Calculated properties

Formula, Space group, System, Method, Remark, Result
glassy InGaZnO4, -, "reaction Zn-O + HF → Zn-F + H-O of one molecule with one Zn-O bond, at one 1.97 Å bond picked as typical, with the attacked Zn bonded to 5 O, and the leaving O to 1 Ga, 1 Zn and 1 In at angles of 99° and 126° to the bond", rev-vdW-DF2 on r²SCAN+rVV10 geometries, the same calculation in r2SCAN+rVV10 missed its lab check on reaction energies; a learned potential made the glass; other bonds change too; the search is unsure in glasses with a metal; the molecule falls apart with no barrier; the attacked bond doesn't fully break; includes a lasting rearrangement of the glass, overall reaction energy from the free gas molecule and guest-free glass to the product (negative if downhill) 0.06 eV
a-SiO2 with F at an areal density of 4.1 × 10¹⁴ cm⁻², -, "etch step (*O)SiF3 + H2O(g) → *OH + SiF3(OH)(g) (H2O breaking the last Si-O back bond; once the site has reacted with 1 HF), initial coordination shell of the reacting Si: 3 F at 1.56, 1.57 and 1.57 Å plus 1 O at 1.61 Å, scissile bond 1.61 Å, supercell area 1.45 nm²", transition-state theory on HSE06-D3(BJ)//r²SCAN+rVV10 with a CCSD(T) cluster correction, "r2SCAN+rVV10 missed its lab check on barriers; one patch of a glass that a learned potential made; one site of one small amorphous model; the surface is metastable, as it has a lower form", log10 of the reaction rate per free site in s⁻¹ from the gas phase at 1 Torr and 25 °C -11.8; log10 of the reaction rate per free site in s⁻¹ from the gas phase at 1 Torr and 250 °C -5.9; log10 of the reaction rate per free site in s⁻¹ from the gas phase at 1 Torr and 600 °C -2.6; log10 of the rate constant in s⁻¹ for reaction from the adsorbed state at 25 °C -5.0; log10 of the rate constant in s⁻¹ for reaction from the adsorbed state at 250 °C 2.3
"chlorinated monoclinic HfO2(-111), with 9.2 Cl per nm²", -, "ligand transfer Cl* + HCOOH → HCOO* + HCl, which hands HCOO to a top Hf atom (originally bonded to 4 O and 3 Cl), 1.31 nm² cell", r²SCAN+rVV10, this method missed its lab check on barriers; a lower path may exist; includes a rearrangement after desorption; includes the strain of a crowded layer, overall activation barrier including product desorption (maximum energy increase from any state to a subsequent one) 1.19 eV
hexagonal Ru, #194, "free-standing 1.07 nm thick (0001) film, slab of 5 atomic layers, ordered F adlayer (7.9 atoms/nm²) on the top surface, 300 K, transport along [1-100]", RPBE on rescaled r²SCAN geometries, not checked against measurements, Sharvin conductance per width GSh/W at a Fermi-level offset of -0.2 eV 17.6 G₀/nm; Sharvin conductance per width GSh/W at a Fermi-level offset of -0.1 eV 19.9 G₀/nm; Sharvin conductance per width GSh/W at a Fermi-level offset of +0.1 eV 21.2 G₀/nm; Sharvin conductance per width GSh/W at a Fermi-level offset of +0.2 eV 21.1 G₀/nm